Calculations on wurtzite BeO doped with 25% Mg on the cation sites (0 GPa, Be₃₆Mg₁₂O₄₈ quasirandom supercell, single configuration) with r2SCAN meta-GGA (remark: not checked against measurements) yield an electromechanical coupling kt² of 5.8 %. With HSE06 hybrid DFT, we obtain for wurtzite Al₀.₇₅Sc₀.₂₅N with 6.25% Mg on the cation sublattice compensated by V_N on 2.08% of N sites (0 GPa, Al₃₃Sc₁₂Mg₃N₄₇ quasirandom supercell, single configuration) (remark: the same calculation in r2SCAN+rVV10 missed its lab check) an electromechanical coupling kt² of 19.5 %. With r2SCAN+rVV10, we obtain for wurtzite AlN doped with 2.08% B on the cation sites (0 GPa, Al₄₇BN₄₈ quasirandom supercell, single configuration) (remark: this method missed its lab check) an electromechanical coupling kt² of 6.5 %. Calculations on wurtzite GaN doped with 16.7% Y on the cation sites ((0001) film, equibiaxial strain +2%, one SQS realization, cell contents Ga₄₀Y₈N₄₈) with DFT-LDA (remark: not checked against measurements) yield an electromechanical coupling kt² of 9.8 %. With DFT-LDA, we obtain for cation-deficient wurtzite AlN with 2.08% of cation sites vacant to compensate Zr on 6.25% of cation sites ((0001) film, equibiaxial strain +1%, one SQS realization, cell contents Al₄₄Zr₃N₄₈) (remark: the same calculation in r2SCAN+rVV10 missed its lab check) an electromechanical coupling kt² of 16.3 %. Calculations on wurtzite AlN with Sc on 27.1% of the cation sites (stress-free, one quasi-random Al35Sc13N48 cell) with r2SCAN meta-GGA (remark: the same calculation in r2SCAN+rVV10 missed its lab check) yield an electromechanical coupling kt² of 15.2 %. Calculations on wurtzite Al₀.₆₇Sc₀.₃₃N doped with 16.7% Ga on the cation sites (0 GPa, Al₂₄Sc₁₆Ga₈N₄₈ quasirandom supercell, single configuration) with r2SCAN meta-GGA (remark: the same calculation in r2SCAN+rVV10 missed its lab check) yield an electromechanical coupling kt² of 16.3 %. Calculations on wurtzite Al₀.₆₇Sc₀.₃₃N in which Zn replaces 2.08% of the cations and O replaces 2.08% of the anions (0 GPa, Al₃₁Sc₁₆ZnN₄₇O quasirandom supercell, single configuration) with r2SCAN meta-GGA (remark: the same calculation in r2SCAN+rVV10 missed its lab check) yield an electromechanical coupling kt² of 22.3 %.